Q: What does DFT (PBEsol) give for Sr2HfIrO6 (C2/m) (at 10 GPa)?
A: The average volume per atom is 12.2 Å^3/atom.